Calculated properties

formula & space group & system & method & result \\
\hline
CoCu$_3$Al$_4$ & P4/mmm, #123 & - & r2SCAN+rVV10 & density of states within about 0.2 eV of the Fermi level 0.198 states/eV per atom; spin polarisation near the Fermi level 14.95 %; largest spin moment on one atom 0.841 μB \\
Pd$_4$Cu$_3$Sn$_2$ & C2/m, #12 & - & r²SCAN & density of states within about 0.2 eV of the Fermi level 0.278 states/eV per atom \\
ordered Hf$_{0.5}$Zr$_{0.5}$NbSi & I4mm, #107 & - & vdW-DF3-opt1 & density of states within about 0.2 eV of the Fermi level 0.475 states/eV per atom \\
TiNiCu$_2$ & P4/nmm, #129 & (101) surface plane, film thickness 8.8 Å & LDA & density of states within about 0.2 eV of the Fermi level 0.741 states/eV per atom \\
Sr3CaZn2 & - & (110) film, about 8 Å thick & r²SCAN & density of states within about 0.2 eV of the Fermi level 0.959 states/eV per atom \\
Zr$_2$CSi & Pmn2$_1$, #31 & (100) surface plane, film thickness 8.0 Å & TM & density of states within about 0.2 eV of the Fermi level 0.394 states/eV per atom \\
NbV$_2$ & P6$_3$/mmc, #194 & (10$\bar{1}$0) surface plane, film thickness 13.1 Å & HSE12s & density of states within about 0.2 eV of the Fermi level 0.668 states/eV per atom \\
RhPdAs & P4/nmm, #129 & (100) surface plane, film thickness 9.6 Å & r2SCAN+D3(BJ)-ATM & density of states within about 0.2 eV of the Fermi level 0.470 states/eV per atom \\